{"formula": "tetragonal WNbLiO6", "sg": "P-42_1m, no. 113", "xc": "DFT-r2SCAN", "m_h (∥ ab) [m0]": 2.1, "m_h* along c [m0]": 12}
{"formula": "Cs3CaCd2F9", "sg": "P-3m1", "xc": "DFT-r2SCAN", "V/N [Å3/atom]": 18.1}
{"formula": "phenakite-type MoLi2O4", "xc": "DFT-r2SCAN", "C11 [GPa]": 69.9, "C12 [GPa]": 40.6, "C13 [GPa]": 27.2, "C33 [GPa]": 93.3, "C44 [GPa]": 17.1, "C14 [GPa]": 0.4}
{"formula": "orthorhombic Zn4Pd3", "sg": "Immm, no. 71", "xc": "DFT-r2SCAN", "Re ε_r at 633 nm wavelength": -8.4, "imaginary part of the dielectric constant at a wavelength of 633 nm": 11}
{"formula": "monoclinic RhSc5", "sg": "C2/m, no. 12", "xc": "DFT-r2SCAN", "remark": "metallic, and in good metals electrons carry most of the heat", "ratio of bulk to shear moduli (K/G)": 1.80, "longitudinal speed of sound [km/s]": 5.38, "S-wave velocity V_S [km/s]": 3.04, "average sound velocity [km/s]": 3.38, "Debye temperature [K]": 358, "glass limit of κ_lat [W/mK]": 0.81}
{"formula": "orthorhombic CrSc3C3", "sg": "Cmcm, no. 63", "xc": "DFT-r2SCAN", "remark": "metallic, and in good metals electrons carry most of the heat", "ratio of bulk to shear moduli (K/G)": 1.79, "longitudinal speed of sound [km/s]": 8.13, "S-wave velocity V_S [km/s]": 4.60, "average sound velocity [km/s]": 5.12, "Debye temperature [K]": 642, "glass limit of κ_lat [W/mK]": 1.7}
{"formula": "trigonal Ga6Ta10C", "sg": "P-31m, no. 162", "xc": "DFT-r2SCAN", "400–700 nm absorption cross section per volume of a sphere in water in the small-particle limit [μm²/μm³]": 12, "700–1350 nm absorption cross section per volume of a sphere in water in the small-particle limit [μm²/μm³]": 4.9}
{"formula": "Bi2MgO5", "sg": "Cmcm", "xc": "DFT-r2SCAN", "shear modulus G [GPa]": 40.3, "Young's modulus [GPa]": 107, "Poisson's ratio σ": 0.33, "density ρ [g/cc]": 7.02, "bulk modulus of elasticity [GPa]": 105, "universal anisotropy": 0.85}
{"formula": "NaLiGa3", "sg": "Cmcm", "xc": "DFT-r2SCAN", "smallest gallium–gallium separation d_min [Å]": 2.57, "nearest-neighbour Li–Ga distance [Å]": 2.59, "nearest-neighbour Na–Ga distance [Å]": 3.05}
{"formula": "monoclinic NpSrLi2F8", "sg": "C2, no. 5", "case": "Np-237 Moessbauer spectrometry", "xc": "DFT-r2SCAN", "chemical isomer shift of neptunium with respect to NpAl2 [mm/s]": -6}
{"formula": "monoclinic C12H12CdN10O2", "sg": "P2_1/c, no. 14", "xc": "r2SCAN+rVV10", "electron occupation of the 4d subshell per cadmium atom": 10, "centroid of the occupied Cd 4d PDOS (E_VBM = 0) [eV]": -5.92, "electron occupation of the 2p subshell per carbon atom": 2.8, "centroid of the occupied C 2p PDOS (E_VBM = 0) [eV]": -4.69, "electron occupation of the 2p subshell per oxygen atom": 5.1, "centroid of the occupied O 2p PDOS (E_VBM = 0) [eV]": -3.44}
{"formula": "tetragonal Au3ScLa2Ge4", "sg": "P-4m2, no. 115", "xc": "DFT-r2SCAN", "electron occupation of the 5d subshell per gold atom": 9.5, "occupied Au 5d band center relative to the Fermi level [eV]": -5.57, "electron occupation of the 4s subshell per germanium atom": 1.5, "occupied Ge 4s band center relative to the Fermi level [eV]": -8.80, "electron occupation of the 4p subshell per germanium atom": 3.0, "occupied Ge 4p band center relative to the Fermi level [eV]": -3.29}
{"formula": "orthorhombic CdPd5", "sg": "Cmmm, no. 65", "xc": "DFT-r2SCAN", "mean atoms-in-molecules (AIM) basin volume for Pd [Å³]": 15.8, "mean atoms-in-molecules (AIM) basin volume for Cd [Å³]": 14.3}
{"formula": "trigonal PuCaTlBr6", "sg": "P-31c, no. 163", "xc": "DFT-HSE06", "computed electronic band gap [eV]": 3.30}
{"formula": "Sm2MgIrO6", "sg": "P21/c", "xc": "DFT-r2SCAN", "max. spin moment in a sphere (excl. 4f moments) [μ_B]": 0.45, "energy of the most stable non-altermagnetic spin configuration with respect to the most stable altermagnetic one [meV per magnetic atom]": -4.4}
{"formula": "monoclinic SrMo2O16P4", "sg": "P2_1/c, no. 14", "xc": "DFT-HSE06", "computed minimum vertical gap between the valence and conduction bands [eV]": 3.22}
{"formula": "monoclinic AgPdCa4", "sg": "C2/c, no. 15", "xc": "DFT-r2SCAN", "g(E_F) [per eV per atom]": 0.57}
{"formula": "orthorhombic Ga2Hf", "sg": "Imma, no. 74", "xc": "DFT-r2SCAN", "interband part of Im ε(ω) at a photon energy of 0.5 eV": 54, "interband part of Im ε(ω) at a photon energy of 0.75 eV": 45, "interband part of Im ε(ω) at a photon energy of 1 eV": 37, "interband part of Im ε(ω) at a photon energy of 1.25 eV": 36, "interband part of Im ε(ω) at a photon energy of 1.5 eV": 32, "interband part of Im ε(ω) at a photon energy of 2 eV": 27}
{"formula": "tetragonal AuCu2GeS4", "sg": "I-42m, no. 121", "xc": "DFT-r2SCAN", "bulk elastic modulus [GPa]": 83}
{"formula": "monoclinic Cr2OSe", "sg": "P2_1/m, no. 11", "xc": "DFT-r2SCAN", "E(VB) − E(VB−1) in the spin channel of the valence-band maximum [eV]": 0.01}
{"formula": "rhombohedral MgBa2B6O12", "sg": "R-3, no. 148", "xc": "DFT-r2SCAN", "bulk elastic modulus [GPa]": 68}
{"formula": "tetragonal Mn12P5", "sg": "I4/m, no. 87", "xc": "DFT-r2SCAN", "maximum ρλ over the transport axes [×10⁻¹⁶ Ω m²]": 29.0, "degree of spin polarization of the current [%]": -34}
{"formula": "Heusler SnHfPd2", "sg": "Fm-3m, no. 225", "xc": "DFT-r2SCAN", "electron occupation of the 5p subshell per tin atom": 3.0, "occupied Sn 5p band center relative to the Fermi level [eV]": -3.77}
{"formula": "CaCoB", "sg": "P4/nmm", "xc": "r2SCAN+rVV10", "Re ε_r at 633 nm wavelength": 0.40, "imaginary part of the dielectric constant at a wavelength of 633 nm": 9.6}
{"formula": "tetragonal Ga8Mn4Sc", "sg": "I4/mmm, no. 139", "xc": "DFT-r2SCAN", "V_zz(Sc) [×10²¹ V/m²]": 3.75, "η_Q(Sc)": 0.00, "absolute value of the nuclear quadrupole coupling constant of scandium [MHz]": 19.9, "highest-frequency Sc NQR line [MHz]": 4.27, "V_zz(Mn) [×10²¹ V/m²]": -4.96, "η_Q(Mn)": 0.01}
{"formula": "tetragonal Cu3Ni", "sg": "I4/mmm, no. 139", "xc": "DFT-r2SCAN", "reflectance (λ = 450 nm) [%]": 59, "reflectance (λ = 550 nm) [%]": 64, "reflectance (λ = 633 nm) [%]": 65, "reflectance (λ = 650 nm) [%]": 65}
{"formula": "cubic elpasolite EuKCs2Cl6", "xc": "r2SCAN+rVV10", "V/N [Å3/atom]": 34.8}
{"formula": "orthorhombic Al16Pt9Y2", "sg": "Immm, no. 71", "xc": "DFT-r2SCAN", "interband part of Im ε(ω) at a photon energy of 0.5 eV": 71, "interband part of Im ε(ω) at a photon energy of 0.75 eV": 41, "interband part of Im ε(ω) at a photon energy of 1 eV": 34, "interband part of Im ε(ω) at a photon energy of 1.25 eV": 25, "interband part of Im ε(ω) at a photon energy of 1.5 eV": 19, "interband part of Im ε(ω) at a photon energy of 2 eV": 16}
{"formula": "Pb(N3)Br", "sg": "Pnma", "xc": "DFT-HSE06", "computed minimum vertical gap between the valence and conduction bands [eV]": 3.83, "computed band gap including spin-orbit coupling [eV]": 2.97, "computed minimum direct band gap with spin-orbit coupling [eV]": 3.30}
{"formula": "monoclinic InCdSrBr5", "sg": "C2/c, no. 15", "xc": "r2SCAN+rVV10", "mean atoms-in-molecules (AIM) basin volume for Sr [Å³]": 19.6, "mean atoms-in-molecules (AIM) basin volume for Cd [Å³]": 21.3, "mean atoms-in-molecules (AIM) basin volume for In [Å³]": 34.1, "mean atoms-in-molecules (AIM) basin volume for Br [Å³]": 42.5}
{"formula": "monoclinic PdBi2F8", "sg": "C2/m, no. 12", "xc": "r2SCAN+rVV10", "ratio of bulk to shear moduli (K/G)": 2.21, "longitudinal speed of sound [km/s]": 3.91, "S-wave velocity V_S [km/s]": 2.07, "average sound velocity [km/s]": 2.32, "Debye temperature [K]": 294, "glass limit of κ_lat [W/mK]": 0.81}
{"formula": "monoclinic BiLaBa2O6", "sg": "C2/m, no. 12", "xc": "DFT-r2SCAN", "computed volume deformation potential of the minimum direct band gap [eV]": -6.71, "bulk modulus of elasticity [GPa]": 114}